With r²SCAN, we obtain for Sc substituting for Ti in TiRh3 (space group Pm-3m) (1 in 8) an a of 3.830 Å, an average distance from the impurity site to the 12 nearest atoms of 2.749 Å and a lattice volume change on a per-atom basis of 0.768 %.
Calculations on a (101) film of CoIn2 (about 8 Å thick, with Ir for the outermost Co) with r²SCAN (remark: doubtful: the cells may be in different spin or electronic states, so their differences needn't come from the stated change) yield a density of states within about 0.2 eV of the Fermi energy of 0.436 states/eV per atom.
With r2SCAN+rVV10, we obtain for a neutral Te vacancy in TaW3Se6Te2 (space group P-6m2) (36-atom cell, from the pure elements) an energy of formation of 2.44 eV.
With r²SCAN, we obtain for CaAg (space group Pm-3m, cubic) an a of 3.685 Å, a mass per unit volume of 4.910 g/cm^3, a mean NN distance of 3.191 Å and an average distance d_avg from Ag to the 8 nearest atoms of 3.191 Å.
Calculations on W on the Ti site in L21 TiCo2Al (W doping level: 12.5%) with GGA-PBEsol yield a density of states within about 0.4 eV of the Fermi energy of 0.583 states/eV per atom, a spin polarization P close to the Fermi level of 36.64 %, a total magnetization of the cell of 9.867 μB and a largest local spin magnetic moment μ_spin of 0.724 μB.
Calculations on Zr substituting for Ti in geikielite (MgTiO3) (space group R-3) (1 in 8) with HSE yield a theoretical widest DOS gap near the Fermi level EF of 5.378 eV and a theoretical HOMO-LUMO energy gap ΔEHL of 5.378 eV. Measurements on undoped MgTiO3 (geikielite, R-3) find a band gap of 3.7 eV.
With HSE, we obtain for Mn on the Mo site (next to 6 Ge and 4 Si) in WMo2Ge3Si3 (space group Cm, monoclinic) (substitution level 1/6) a density of states within about 0.4 eV of the Fermi energy of 0.144 states/eV per atom, a spin polarization P close to the Fermi level of -31.38 %, a total magnetization of the cell of 2.928 μB and a largest local spin magnetic moment μ_spin of 3.531 μB.
Calculations on the neutral Zn self-interstitial in Sr3Zn8Ga3 (space group P-1, triclinic) (supercell of 28 atoms) with MVS yield a density of states within about 0.4 eV of the Fermi energy of 0.354 states/eV per atom.
Calculations on MgCuSb (space group Cmc21) with rVV10 yield a density of states within about 0.4 eV of the Fermi energy of 0.176 states/eV per atom.
With MACE-MPA-0 (machine-learned potential), we obtain for YSi2TaO8 (space group I-4m2, tetragonal) a Hill-averaged shear modulus GH of 85.97 GPa, a polycrystalline Young's modulus (Hill) of 224.8 GPa, an elastic stiffness coefficient c11 of 352.9 GPa, an elastic stiffness coefficient c12 of 68.90 GPa, an elastic stiffness coefficient c13 of 122.8 GPa and an elastic stiffness coefficient c33 of 438.3 GPa.
With r²SCAN, we obtain for the (010) In6AsSb5 surface (space group Amm2, orthorhombic) (8.9-Å-thick slab) a density of states within about 0.2 eV of the Fermi energy of 0.427 states/eV per atom.
With HSE, we obtain for SrInAlTe4 (space group P4/nbm, tetragonal) a theoretical minimum direct band gap of 1.775 eV.
Calculations on a two-dimensional crystal of ordered Hf0.75Zr0.25S2 (space group R-3m, rhombohedral) (layer count 2) with N12-SX yield an EA of 4.94 eV.
Calculations on the (010) GaAlSSe2 surface (space group Cc, monoclinic) (17.2-Å-thick slab) with r2SCAN+SOC (remark: doubtful: it includes the strain energy of another functional's geometry) yield a specific surface energy of 0.38 J/m^2.
Calculations on Cl on the S site (next to 3 Hf) in HfSn2S2Se4 (space group P3m1, trigonal) (substitution level 1/8) with r2SCAN+D3(BJ) yield an a of 3.751 Å, a c of 18.41 Å, an average distance from the impurity site to the 3 nearest atoms of 2.688 Å and a lattice volume change on a per-atom basis of -0.220 %.
With HSE06+D3(BJ), we obtain for Ge on the Al site in Ca2Al2Se5 (space group P-3m1, trigonal) (substitution level 1/8) (remark: doubtful: it includes the strain energy of another functional's geometry) a substitution energy of 2.37 eV.
With BEEF-vdW, we obtain for Au2Ga5 (space group C2/c, monoclinic) (remark: doubtful: it includes the strain energy of another functional's geometry) an E_f of -0.06 eV per atom.
With WC, we obtain for the (001) HfTiGe surface (space group I4/mmm, tetragonal) (7.4-Å-thick slab) a work function φ of 2.98 eV.
With PET-OMat-S (machine-learned potential), we obtain for Pd on the Pt site in PtB (space group R-3m, rhombohedral) (substitution level 1/14) a substitution energy of 0.36 eV.
With GGA-PBEsol, we obtain for a neutral Mn vacancy in Sc2MnNiO6 (space group P21/c) (40-atom cell) (remark: not the ground state) a total magnetization of the cell of 12.93 μB and a largest local spin magnetic moment μ_spin of 2.609 μB.
Calculations on Pb on the Ag site (next to 6 Al and 3 Y) in YAgAl (space group P31m, trigonal) (substitution level 1/9) with LDA yield a density of states within about 0.4 eV of the Fermi energy of 0.507 states/eV per atom.
Calculations on Cd3ZnSTe3 (space group R3m) with HSE yield a volume of 31.1 Å3/atom.
With r²SCAN, we obtain for a slab cut parallel to the (001) plane of CeTeCl (thickness ≈ 8 Å) a work function φ of 5.32 eV.
Calculations on In3Ga2As3Sb2 (space group Imm2, orthorhombic) with LDA (remark: doubtful: it includes the strain energy of another functional's geometry) yield an E_f of -0.15 eV per atom.
With vdW-DF-cx, we obtain for CsRbAuCl (space group R3m) (remark: doubtful: it includes the strain energy of another functional's geometry) an E_f of -1.22 eV per atom.
With r2SCAN+rVV10, we obtain for a two-dimensional crystal of Ag2MoBr6 (space group R-3, rhombohedral) (1-layer-thick film) a work function φ of 6.33 eV.
Calculations on Ba4Cd4P4Br3Cl (space group R3m, rhombohedral) with r2SCAN+D3(BJ) (remark: doubtful) yield a hole effective mass (harmonic mean over directions) of 0.403 m_e.
Calculations on GeSiC2 (space group Ama2) with GGA-PBEsol yield an E_f of 0.81 eV per atom.
Calculations on a neutral missing Mg atom (site 2 of 2) in Mg3MoN4 (space group C2/m, monoclinic) (48-atom supercell, referenced to the pure elements) with r2SCAN+D3(BJ)-ATM (remark: doubtful: it includes the strain energy of another functional's geometry) yield an energy of formation of 6.65 eV.
With GGA-PBEsol, we obtain for Ru on the Pd site in PdSe2 (space group Pbca, orthorhombic) (substitution level 1/8) an a of 6.124 Å, a b of 6.121 Å, a c of 6.122 Å, an average distance from the impurity site to the 6 nearest atoms of 2.470 Å and a lattice volume change on a per-atom basis of -0.862 %.
With vdW-DF-cx, we obtain for La8Ga6AlTl (space group Fmm2, orthorhombic) (remark: doubtful: it includes the strain energy of another functional's geometry) a mixing enthalpy with respect to Pmm2 La4Ga3Al and Pmm2 La4Ga3Tl of 1.611 meV atom⁻¹.
Calculations on RuFeP4 (space group P2/m) with HISS yield an electron band mass of 0.69 m_e.